Simulation summary

* electron-attachment-induced fragmentation of vapor-phase OsOCl3 into OsCl3⁻ and neutral O: PBE0-D3(BJ)//ωB97X-D3(BJ) (remark: not checked against measurements) 0 K thermochemical threshold energy 2.19 eV
* gas-phase ion-pair formation e⁻ + GaMe3(OH2) → GaMe3⁻ + H2O⁺ + e⁻: ωB97M-V//ωB97X-D3(BJ) (remark: not checked against measurements) 0 K thermochemical threshold energy 13.06 eV
* electron-attachment-induced fragmentation of vapor-phase LuOF into LuO⁻ and neutral F: ωB97M-V//ωB97X-D3(BJ) (remark: not checked against measurements) 0 K thermochemical threshold energy 4.11 eV
* the gas-phase dissociative ionization e⁻ + AlFCl2 → AlFCl⁺ + Cl + 2 e⁻: r2SCAN-D4//ωB97X-D3(BJ) (remark: not checked against measurements) 0 K thermochemical threshold energy 13.23 eV
* formation of the SbBr2⁺/H⁻ ion pair in electron collisions with free SbHBr2 molecules: CCSD(T)//ωB97X-D3(BJ) (remark: not checked against measurements) 0 K thermochemical threshold energy 9.93 eV
* gas-phase dissociative ionization e⁻ + TeH(OMe) → TeH⁺ + OCH3 + 2 e⁻: ωB97M-V//ωB97X-D3(BJ) (remark: not checked against measurements) 0 K thermochemical threshold energy 10.99 eV
* gas-phase dissociative ionization e⁻ + GeMe3(SiCl3) → GeMe3 + SiCl3⁺ + 2 e⁻: PBE0-D3(BJ)//ωB97X-D3(BJ) (remark: not checked against measurements) 0 K thermochemical threshold energy 11.23 eV
* gas-phase dissociative ionization e⁻ + ZrCl2(NMe2) → ZrCl(NMe2) + Cl⁺ + 2 e⁻: PBE0-D3(BJ)//ωB97X-D3(BJ) (remark: not checked against measurements; a ground state's spin is unsure) 0 K thermochemical threshold energy 18.35 eV